{"formula": "β-strontium aluminate", "sg": "P63", "xc": "r2SCAN", "shear modulus G [GPa]": 46, "E-modulus [GPa]": 118}
{"formula": "Mg2Ga2O5", "sg": "C2", "xc": "r2SCAN", "energy relative to competing phases [meV/atom]": 28, "E_coh per atom [eV/atom]": 5.08}
{"formula": "MgTa2O4", "sg": "Pnnm", "xc": "r2SCAN", "total magnetic moment per atom [μB/atom]": 0.0}
{"formula": "Mn4BeAlB4", "sg": "I-4m2", "xc": "r2SCAN", "volume per atom [Å^3/atom]": 9}